We ran rev-vdW-DF2 on the band of the wag of GeH2 bonded to two Si (mixed with the twist of GeH2 bonded to two Si; one mode per cell) at the reacting site before the step Cl* + H* → HCl(g) (with one atom from each of two neighbouring top atoms that aren't dimerised (SiH-Cl and GeH-H); each site atom also has an outer H) on otherwise H-terminated Si(001)-2×1 (in-plane cell area of 2.4 nm²) (remark: not checked against measurements) and found that its integrated IR absorption intensity per cell, polarised along the surface normal is 0.0 km/mol.
When the band of the Si-O stretch of OH bonded to Si (mixed with the bend of OH bonded to Si; motion of the slab's own bonds; 3 modes per cell) at the reacting site before the step O-H* + MoOCl4 → O-MoOCl3* + HCl on α-cristobalite SiO2(101) surface with 4.9 single silanol groups per nm² (in-plane cell area of 1.6 nm²) is calculated with DFT-PBEsol (remark: not checked against measurements; rough, from few k-points), the infrared intensity per cell, sum of the two in-plane polarizations is 430 km/mol.
We ran r²SCAN+rVV10 on the band of the N-H stretch of weakly hydrogen-bonded NH bonded to Hf and Si (one mode per cell) at the reacting site after the step N-H* + Hf(NEtMe)4 → N-Hf(NEtMe)3* + HNEtMe on β-Si3N4(0001) functionalized with NH2 at 6.0/nm² and NH at 6.0/nm² (in-plane cell area of 1.5 nm²) (remark: not checked against measurements; the product may have lower forms) and found that its integrated IR absorption intensity per cell, polarised along the surface normal is 4.0 km/mol.